[DFT (r2SCAN)] cubic gallium monoarsenide (GaAs) (F-43m), Frank partial at the edge of a vacancy-type faulted loop, Burgers vector 1/3⟨111⟩, line along ⟨110⟩, fault plane (111), lowest core structure found, dipole array with cores 18 Å apart (remark: not checked against measurements): shortest Ga-As bond (at the As core) = 2.40 Å, longest Ga-As bond (at the As core) = 2.64 Å, shortest As-As bond (at the As core) = 2.52 Å, longest As-As bond (at the As core) = 2.53 Å
[DFT (r2SCAN)] monoclinic hafnium(IV) oxide, Pd_Hf center, net spin 1 μB at charge +1 and 0 μB at charge 0 (remark: one charge would lose its carrier to a band; such energies were too low in their lab check): vertical emission energy if radiative (electron capture at charge +1) = 3.94 eV
[DFT-PBEsol] Rh self-diffusion along the coincidence interface of Rh(111) with Al-terminated α-Al2O3(0001), matched at 3:1 surface cells, rotated by 30°, Al2O3 strained by -2.2% and -2.2% (remark: the same calculation in r2SCAN missed its lab check; an idealized interface; the cell's two interfaces act on each other across the thin layer): activation energy including any defect formation (along [-101]) = 2.78 eV, activation energy including any defect formation (along [1-21]) = 2.78 eV, activation energy in the easiest direction minus the bulk's = -1.29 eV
[LAK on r2SCAN geometries] amorphous 3:1:2 indium-gallium-zinc oxide, O atom (bonded to 2 In and 2 Zn; 3.05 Å from the defect) at interstitial H (charge -1; as a hydroxyl; nearest metals Ga at 2.5 Å, In at 2.8 Å, Zn at 2.8 Å, Zn at 3.2 Å and Ga at 3.3 Å) (remark: such values missed their lab check; a learned potential made the glass; it may ionize in a larger cell; metals trap two of the electrons, and in HSE06 such forms are almost never as stable as charge +1): quadrupole coupling C_Q of ¹⁷O = -2.02 MHz
[a collision-limit estimate on CCSD(T)//PBE0-D3(BJ)] the gas-phase reaction AlH2Et → AlH2 + Et (remark: not checked against measurements): log10 of an upper bound on the high-pressure rate constant in s⁻¹ (200 °C) = -16.5, log10 of an upper bound on the high-pressure rate constant in s⁻¹ (300 °C) = -10.4, log10 of an upper bound on the high-pressure rate constant in s⁻¹ (400 °C) = -6.1
[r2SCAN-D4//ωB97X-D3(BJ)] the gas-phase dissociative ionization e⁻ + SiMe2(NHMe) → SiMe2⁺ + NHMe + 2 e⁻ (remark: not checked against measurements): thermochemical threshold energy at 0 K = 10.74 eV
[DFT (r2SCAN)] elemental silicon (Si), V_Si-mediated N_Si diffusion, path: the lowest for long-range travel, charge -1 (remark: this method missed its lab check): migration volume (positive if pressure raises the barrier) = 8.3 Å³, slope of the migration barrier with tensile biaxial strain in the (001) plane (minimum over orientations) = -106 meV/%, slope of the migration barrier with tensile biaxial strain in the (001) plane (maximum over orientations) = -32 meV/%, slope of the migration barrier with tensile strain under uniaxial stress along [110] (minimum over orientations) = -177 meV/%, slope of the migration barrier with tensile strain under uniaxial stress along [110] (maximum over orientations) = 147 meV/%
[r2SCAN molecular dynamics] initially clean Cu(111) surface with Cl at a coverage of 1.5 × 10¹⁴ cm⁻², recoil ejection of Cl from the surface, kick along the outward normal to the Cl atom, which has 3 Cl-Cu bonds to the surface and is outermost, 0.66 nm² cell at 0 K, one trajectory after a recoil of 3.672 eV: magnetic moment within the Cl's atomic spheres (at 13.45 fs) = 0.00 μB, magnetic moment within the Cl's atomic spheres (at 25.25 fs) = 0.00 μB, magnetic moment within the Cl's atomic spheres (at 42.32 fs) = 0.00 μB, magnetic moment within the Cl's atomic spheres (at 64.02 fs) = 0.00 μB, magnetic moment within the Cl's atomic spheres (at 85.92 fs) = 0.00 μB